Calculated properties

| Compound | Symmetry | Functional | Result |
|---|---|---|---|
| Fe2C | Pnnm | r2SCAN+rVV10, with independent particles | extinction coefficient k of the film at 193 nm 2.55; index of refraction of the film at 193 nm 1.72 |
| Co-Ni compound Co₂Ni₃ | I4/mmm | r2SCAN, with independent particles | extinction coefficient k of the film at 193 nm 1.76; index of refraction of the film at 193 nm 1.68; thickness for OD 3 at 193 nm 61 nm |
| La-Ag-Ga compound LaAg₄Ga₂ | Cmmm | r2SCAN, with independent particles | extinction coefficient k of the film at 193 nm 1.83; index of refraction of the film at 193 nm 0.95 |
| Mg3Bi2Te | C2/m | r2SCAN+rVV10, with independent particles | extinction coefficient k of the film at 193 nm 2.22; index of refraction of the film at 193 nm 1.00 |
| barium lutetium telluride BaLu₂Te₄ | Pnma | r2SCAN+rVV10 with the gap of HSE06, with independent particles | extinction coefficient k of the film at 193 nm 2.05; index of refraction of the film at 193 nm 2.04 |
| Au3Pb | Pm-3m | r2SCAN, with independent particles | extinction coefficient k of the film at 193 nm 1.73; index of refraction of the film at 193 nm 1.13 |
| scandium oxide ScO | Pmmn | r2SCAN, with independent particles | extinction coefficient k of the film at 193 nm 0.78; index of refraction of the film at 193 nm 2.10; thickness for OD 3 at 193 nm 134 nm |
| lanthanum iridium arsenide LaIrAs | I4₁md | r2SCAN, with independent particles | extinction coefficient k of the film at 193 nm 1.97; index of refraction of the film at 193 nm 1.98; thickness for OD 3 at 193 nm 54 nm |
| nickel vanadium oxide Ni₂V₄O₉ | Cc | r2SCAN+U with the gap of HSE06, with independent particles | extinction coefficient k of the film at 193 nm 1.04; index of refraction of the film at 193 nm 2.31 |
| Sm6RuO12 | R-3 | r2SCAN with the gap of HSE06, with independent particles | extinction coefficient k of the film at 193 nm 0.57; index of refraction of the film at 193 nm 2.35 |
| La2AuP2O | C2/m | r2SCAN+rVV10, with independent particles | extinction coefficient k of the film at 193 nm 1.72; index of refraction of the film at 193 nm 1.80 |
| Th-Os-Bi compound Th₄OsBi₃ | P2/c | r2SCAN+rVV10, with independent particles | extinction coefficient k of the film at 193 nm 2.54; index of refraction of the film at 193 nm 1.21 |
| α-VSr₂O₄ | - | r2SCAN, with independent particles | extinction coefficient k of the film at 193 nm 0.64; index of refraction of the film at 193 nm 2.18 |
| SrNiGe2 | Cmcm | r2SCAN, with independent particles | extinction coefficient k of the film at 193 nm 1.97; index of refraction of the film at 193 nm 1.46 |
| Ca2HfO4 | Pbam | r2SCAN with the gap of HSE06, with independent particles | extinction coefficient k of the film at 193 nm 0.10; index of refraction of the film at 193 nm 2.44 |
| Y-Au-Sn compound Y₂Au₂Sn | P4₂/mnm | r2SCAN, with independent particles | extinction coefficient k of the film at 193 nm 1.71; index of refraction of the film at 193 nm 1.49; thickness for OD 3 at 193 nm 64 nm |